DFT results

Pd$_6$TaY (P4/mmm, #123) was studied in DFT (r2SCAN), where its Fermi-level density of states g(E$_F$) in the presence of SOC equals 0.35 per eV per atom.